Computed values

Compound, Symmetry, Functional, "Mean atomic volume at room temperature (r²SCAN, lattice vibrations included) [A^3/atom]"
ordered Mg0.5Zn0.5O, "P3m1, no. 156", "r2SCAN, at 300 K with vibrations", 11.92
HfMoN, P4/nmm, "r2SCAN, at 300 K with vibrations", 13.24